compound; symmetry; system; theory; ionization potential [eV]
IrGeSe; P21; (100) surface, 11.2 Å film; r2SCAN; 5.06